DFT results

Formula; System; Functional; Remark; Log10 of the desorption rate constant in s⁻¹ (200 °C); Log10 of the desorption rate constant in s⁻¹ (300 °C); Log10 of the desorption rate constant in s⁻¹ (400 °C)
SiH2Cl2 adsorbed on Mo(110); -; detailed balance with unit sticking on r2SCAN+rVV10//rev-vdW-DF2; "the same calculation in rev-vdW-DF2 missed its lab check on binding energies; some starts fell apart, so it may be short-lived"; -13.8; -8.5; -4.8
dmbd adsorbed on Ru(10-15); dmbd: 2,3-dimethylbutadiene; detailed balance with unit sticking on RPBE//rev-vdW-DF2; the same calculation in rev-vdW-DF2 missed its lab check on binding energies; 0.5; 3.5; 5.6
CH3_ads on rhodium (111); -; detailed balance with unit sticking on rev-vdW-DF2; this method missed its lab check on binding energies; -5.7; -1.8; 0.8
adsorbed C2H6 on Si-terminated tetragonal MoSi2(112); -; detailed balance with unit sticking on r2SCAN+rVV10//rev-vdW-DF2; the same calculation in rev-vdW-DF2 missed its lab check on binding energies; 11.7; 12.0; 12.2